Co2O24P6Ti3V [#1] | HSE06 | theoretical Eg (direct): 1.48 eV
NiRu3Y2 [#166] | r²SCAN | electronic DOS at the Fermi energy: 0.49 per eV per atom
AgInPtRh [#216] | r²SCAN | reflectance at a wavelength of 450 nm: 53 % | reflectance at a wavelength of 550 nm: 53 % | reflectance at a wavelength of 633 nm: 55 % | reflectance at a wavelength of 650 nm: 56 %
SrIn2I4 [C2/m] | r²SCAN+rVV10 | splitting of the top two valence bands: 0.70 eV
AgAl3Ge2La3 [#189] | r²SCAN | mean imaginary dielectric constant ε₂ due to interband transitions at wavelengths of 800 to 2500 nm: 33
SbTi2 [#139] | r²SCAN | fractional change in magnetic moment per fractional change in volume: 6.19 | bulk modulus: 108 GPa
Ni2Pt3 [R-3m] | r²SCAN | electronic DOS at the Fermi energy: 0.47 per eV per atom
Rb5ErMo4O16 [P2/c] | r²SCAN | density of states effective mass for electrons: 10 mₑ | NC (300 K): 8.5e+20 cm⁻³ | energy separation to the next conduction band: 0.00 eV | effective mass of a hole (m*h): 14 mₑ | density of states effective mass of holes: 11 mₑ | VB effective density of states at room temperature: 8.8e+20 cm⁻³
Ba2PdAg3Sb4 [P-4m2] | r²SCAN+rVV10 | unscreened Drude ħω_p: 4.15 eV | minimum principal-axis bare plasma energy ħω_p,min: 2.57 eV | energy of the lowest-lying plasmon: 11.53 eV | absorptance averaged over the solar spectrum in the opaque limit: 46 % | visible light transmittance of a 10 nm film: 42 % | width of the hyperbolic region: 0.00 eV
C11H9ClN4O4 [#2] | r²SCAN + SOC | bandgap (r2SCAN, SOC included): 2.44 eV
Pd3Te2 [#72] | r²SCAN | unscreened Drude ħω_p: 4.21 eV | minimum principal-axis bare plasma energy ħω_p,min: 3.59 eV | energy of the lowest-lying plasmon: 16.48 eV | plasmonic quality factor −ε1/ε2 at 633 nm: 0.44 | absorptance averaged over the solar spectrum in the opaque limit: 38 % | visible light transmittance of a 10 nm film: 34 %
NiZnGe [P4/nmm] | r²SCAN | theoretical band-gap energy: 0.0 eV
Hf3RuZn2 [#123] | r²SCAN (remark: metallic, and in good metals electrons carry most of the heat) | electronic thermal conductivity from the Wiedemann–Franz law at room temperature: 25 W/m-K | K/G: 2.08 | vl: 4.45 km s⁻¹ | transverse sound velocity: 2.41 km s⁻¹ | average elastic wave velocity vm: 2.69 km s⁻¹ | Debye characteristic temperature: 309 K | κL,min: 0.77 W/m-K
Au2Ti [#139] | r²SCAN | minimum Ti–Au interatomic distance: 2.81 Å
SrRhSn3 [I4mm] | r²SCAN | L*: 76 | color coordinate a*: 0.00 | CIE 1976 b* coordinate: -2 | colour coordinate C* (CIELAB): 2
K2S2TeTi [#63] | HSE06 | theoretical Eg (direct): 1.41 eV | theoretical Eg^SOC: 1.38 eV | theoretical SOC-corrected minimum direct gap: 1.38 eV
WMo2Te2Se4 [P3m1] | HSE06 | theoretical Eg (direct): 0.78 eV | theoretical Eg^SOC: 0.47 eV | theoretical SOC-corrected minimum direct gap: 0.47 eV
dittmarite-type NH4CoPO4·H2O | r²SCAN+U+rVV10 | theoretical Eg (direct): 3.43 eV
Ba2PdZn6Ga [R-3m] | r²SCAN | electronic DOS at the Fermi energy: 0.45 per eV per atom
NiPtRhZn [#119] | r²SCAN | electron occupation of the 3d subshell per nickel atom: 8.7 | normalized first moment of the occupied Ni 3d projected density of states about EF: -2.25 eV | electron occupation of the 4d subshell per rhodium atom: 8.5 | normalized first moment of the occupied Rh 4d projected density of states about EF: -2.37 eV | electron occupation of the 5d subshell per platinum atom: 9.2 | normalized first moment of the occupied Pt 5d projected density of states about EF: -3.44 eV
Ca2Cu3Ir [#166] | r²SCAN | plasma frequency ωp: 3.80 eV | root mean square (RMS) electron velocity on the Fermi surface: 5.37 ×10⁵ m/s | interconnect figure of merit ρλ: 19.0 ×10⁻¹⁶ Ω m² | smallest principal plasma frequency: 3.64 eV | largest principal value of ωp: 4.10 eV | resistivity × MFP along the best axis: 16.5 ×10⁻¹⁶ Ω m²
Ru6Sn23Y7 [#164] | r²SCAN | electron occupation of the 5p subshell per tin atom: 2.5 | normalized first moment of the occupied Sn 5p projected density of states about EF: -2.69 eV
K2TcBr2F4 [C2/m] | r²SCAN | electron occupation of the 2p subshell per fluorine atom: 5.6 | occupied F 2p band center relative to the valence band maximum: -3.97 eV
Co4IrNi4 [#139] | r²SCAN | worst-axis ρ0λ: 8.66 ×10⁻¹⁶ Ω m² | spin polarization of the current: 57 %